HSE06 ΔSCF on r²SCAN+rVV10 geometries predicts that a Mo atom (bonded to 2 O and 2 Cl, and to O of the surface) of intact adsorbed MoO2Cl2 on bare anatase TiO2(101) (coverage 0.86 per nm²) (remark: its lab check passed, but had no case like this; partly dissociated, with a bond stretched by over 18%; its calibration, in a metal, may not carry over; less sure, as electrons probably drifted into a level that the hole pulls down; functionals disagree widely; less sure for a transition metal in a compound) has a binding energy Eb of the molybdenum 3d5/2 level with respect to the vacuum level of the surface without adsorbates (calibrated to one measured line) of 238.83 eV.

HSE06 (relaxed in HSE06) predicts that O-vacancy defect in a-In-Ga-Zn-O of metal composition In:Ga:Zn = 4:2:3 (atomic) (electron chemical potential at the CBM, ½O₂ as the reservoir) (remark: a learned potential made the glass; not checked against measurements; some of its traps are shallow in r2SCAN, and may ionise in a larger cell) has a σ(E_f) over sites, q = 0 of 0.33 eV.

LAK on r²SCAN geometries predicts that an O atom (bonded to 1 In, 1 Ga and 1 Zn; 2.98 Å from the defect) at an O vacancy holding two H (charge +2; as one H on metal and a hydroxyl; the missing O was bonded to 2 In, 1 Ga and 1 Zn; nearest metals Zn at 2.0 Å, Ga at 2.1 Å, In at 2.6 Å, In at 2.7 Å and Ga at 3.3 Å) in low-density amorphous InGaZnO₄ (4.75 g/cm³) (remark: such values missed their lab check; a learned potential made the glass; the sign means little, as η is near 1) has a nuclear quadrupole coupling constant C_Q of ¹⁷O of 4.60 MHz.

HSE06-D3(BJ)//r²SCAN+rVV10 gives the ligand transfer O* + Hhfac → O-H* + hfac*, which hands hfac to a top Al atom (originally bonded to 3 O) on unmodified α-Al₂O₃(0001) surface (in-plane supercell area: 1.37 nm2) (remark: not checked against measurements) a ΔE from the separated reactants to the product of -2.00 eV and a reaction energy (from the separated reactants to the product, in the surface's lowest form found) of -3.02 eV.

r²SCAN+rVV10 gives the reaction Si-CH3 + HCl → Si-Cl + CH4 of one molecule with one Si-CH3 bond in porous organosilicate glass (SiCOH) with two methyl groups to three Si (modelled as Si27C18O45H54) (at one 1.83 Å bond picked as typical, with the attacked Si bonded to 3 O and 1 C, and the leaving C to 3 H and 1 Si at angles of 110°, 111° and 111° to the bond, in the product) (remark: the glass is a bond-switching model) a Bader charge on Si at the site of attack of 3.20 e and a net atomic charge of the molecule's Cl from Bader analysis of -0.76 e.

r²SCAN+rVV10 gives polar o-ZrO₂ co-doped on the cation sublattice with Y (6.25%) and Nb (6.25%) (film orientation (001), 0% biaxial strain, Zr₂₈Y₂Nb₂O₆₄ simulation cell, one quasi-random structure) (remark: not checked against measurements) a theoretical bandgap (counting any defect levels) of 3.59 eV.

r²SCAN+rVV10 predicts that the reaction Si-H* + PH3 → Si-PH2* + H2 on H/Si₀.₅Ge₀.₅(100)-(2×1) (two H per dimer, one on each atom) (1.22 nm² periodic slab model) (remark: one random arrangement of the alloy) has a H-H separation at the saddle point (bond formed in the reaction) of 1.23 Å, a P–Si separation at the saddle point for the bond that forms of 2.35 Å, a dTS(Si–H) of the bond cleaved in the reaction of 1.78 Å, a dTS(P–H) of the bond cleaved in the reaction of 1.55 Å and a minimum possible magnitude of the transition state's imaginary frequency of 1386 cm-1.

rev-vdW-DF2 predicts that the reaction Ti(N(CH3)2)2* + H* → Ti(N(CH3)2)* + HN(CH3)2* on Si/Ti-terminated C54-TiSi2(131) (axes a < b < c) (remark: this method missed its lab check; the saddle has no imaginary mode on a rigid slab; the surface itself rearranges; the saddle is only one stage's, and another may be higher; DFT didn't follow the whole path) has an activation barrier from reactants adsorbed at infinite separation of 1.38 eV.

scalar-relativistic r²SCAN predicts that the Zn + Sb system (two neutral atoms in free space) (lowest-energy state found, μ > 0 for Sb(δ+) polarity) has a dipole at 0.3 Å internuclear separation of -0.99 D, a dipole at 0.35 Å internuclear separation of -0.86 D, a dipole at 0.4 Å internuclear separation of -1.70 D, a dipole at 0.45 Å internuclear separation of -0.29 D, a dipole at 0.5 Å internuclear separation of -1.41 D and a dipole at 0.6 Å internuclear separation of -1.99 D.

r²SCAN predicts that an O atom (bonded to 4 Ga; to 3 Ga without the defect; 2.72 Å from the defect) at an O vacancy holding one H (charge +1; as H on metal; the missing O was bonded to 3 Ga; nearest metals Ga at 1.7 Å, Ga at 1.8 Å, Ga at 2.4 Å, Ga at 3.0 Å and Ga at 3.1 Å) in Ga₂O₃ with an amorphous structure (remark: not checked against measurements; a learned potential made the glass; includes a lasting rearrangement of the glass; without the cell's charged background, about 0.2 eV higher per unit of positive charge; with the core hole its sign may differ) has an initial-state oxygen 1s core-electron binding energy minus its mean value in the film without defects of -0.07 eV and an initial-state ΔBE(O 1s) vs. the same atom without the defect of 0.25 eV.

PBE0-D3(BJ)//ωB97X-D3(BJ) gives the dissociative attachment process e + MoCl(CO) → Cl⁻ + Mo(CO) in the gas phase (remark: not checked against measurements) a thermodynamic threshold energy at 0 K of 1.23 eV.

PBEsol predicts that Ca-Ti co-doped wurtzite AlN with 16.7% Ca and 16.7% Ti on the cation sites (film orientation (0001), +2% biaxial strain, Al₃₂Ca₈Ti₈N₄₈ simulation cell, one quasi-random structure) (remark: not checked against measurements) has a lattice constant a of 3.320 Å and a unit-cell dimension along the c axis of 4.982 Å.